DFT results

With GGA-PBEsol, we obtain for the (10-10) surface of Cd3MgZn2O6 in P31m (10.1 Å film) an electron affinity of 4.98 eV. Calculations on the (110) surface of zinc-blende AlAs in F-43m (6.0 Å film) with r²SCAN+D3(BJ) yield an electron affinity of 4.97 eV. Experimentally, AlAs (F-43m) has an electron affinity of 3.5 eV (approximate value). Calculations on the (110) surface of zircon-type BNbO₄ (6.7 Å thick) with GGA-PBE yield an electron affinity of 5.13 eV. Calculations on the (010) surface of Al1 Lu1 N3 Sc1 in Imm2 (9.0 Å thick) with LDA yield an electron affinity of 3.42 eV. Calculations on a neutral missing selenium atom (v_Se) in a sheet of ordered AlSe₀.₅S₀.₅ (36-atom simulation cell) with HSE06 (remark: doubtful) yield an electron affinity of 3.96 eV. With PBE+D3(BJ), we obtain for the (11-20) surface of Al3 N1 P2 in P3m1 (7.2 Å thick) an electron affinity of 4.10 eV. With SCAN, we obtain for the (11-20) surface of ordered GaAs₀.₅Sb₀.₅ in P3m1 (10.6 Å thick) an electron affinity of 4.03 eV. With PBE0@PBE, we obtain for the (110) surface of BaZnF4 in Cmc21 (12.1 Å film) an electron affinity of 0.78 eV. With PBE+D3(BJ), we obtain for a sheet of MgZnCl4 in C2/m (2 layers) an electron affinity of 3.39 eV. Calculations on a nanosheet of S1 Se1 Sn1 in P6₃mc (1-layer slab) with optB86b-vdW (remark: doubtful) yield an electron affinity of 5.53 eV. With GGA-PBEsol, we obtain for the (11-20) surface of ordered CdS₀.₅Se₀.₅ in P3m1 (4.2 Å thick) an electron affinity of 3.76 eV. With rSCAN, we obtain for the (11-20) surface of ordered Mg₀.₅Zn₀.₅O in R-3m (9.1 Å thick) an electron affinity of 3.59 eV.